Computed values

Calculations on a two-atom system of uncharged Be and K in free space (most stable electronic state found, E = 0 for the dissociated atoms) with scalar-relativistic ωB97M-V (remark: not checked against measurements) yield a V(r = 0.3 Å) of 835.6 eV, a V(r = 0.35 Å) of 584.5 eV, a V(r = 0.4 Å) of 421.2 eV, a V(r = 0.45 Å) of 312.9 eV, a V(r = 0.5 Å) of 239.7 eV and a V(r = 0.6 Å) of 152.4 eV.
With scalar-relativistic ωB97M-V, we obtain for an isolated neutral Ar–Ar atom pair (most stable electronic state found, E = 0 for the dissociated atoms) (remark: the same calculation in r2SCAN missed its lab check on noble gases' repulsion below 80 eV) a V(r = 1.6 Å) of 15.79 eV, a V(r = 1.8 Å) of 8.594 eV, a V(r = 2 Å) of 4.506 eV, a V(r = 2.2 Å) of 2.282 eV, a V(r = 2.4 Å) of 1.115 eV and a V(r = 2.6 Å) of 0.522 eV.